Calculated properties

Crystal & System & Theory & Result \\
\hline
m-zirconium dioxide & Y_Zr–Y_Zr center, charge 0 & r²SCAN & q_Bader(O) at 3.1 Å from the defect centre (mean of 2 atoms, lower-valued of 2 distinct sets there) -1.35 e; net Bader charge of one oxygen atom located 3.1 Å from the center of the defect, for the higher-valued of 2 kinds of site there -0.75 e; Bader charge on a single O atom at 3.2 Å from the defect centre -1.32 e; Bader charge on a single O atom at 3.9 Å from the defect centre -1.36 e; Bader charge on a single O atom at 4.0 Å from the defect centre -1.36 e; Bader charge on a single Zr atom at 4.2 Å from the defect centre 2.66 e \\
monoclinic gallium(III) oxide & H_i–Ca_Ga center, charge 0, on the Ga site with 6 O at 1.94 to 2.07 Å & r²SCAN & Bader charge on a single O atom at 0.9 Å from the defect centre -1.36 e; Bader charge of one Ga atom 2.4 Å from the defect center (lower value of the 2 types at that distance) 1.90 e; net Bader charge of one gallium atom located 2.4 Å from the center of the defect, for the higher-valued of 2 kinds of site there 1.99 e; Bader charge on a single O atom at 2.5 Å from the defect centre -1.33 e; Bader charge on a single O atom at 2.6 Å from the defect centre -1.32 e; Bader charge on a single O atom at 2.8 Å from the defect centre -1.31 e \\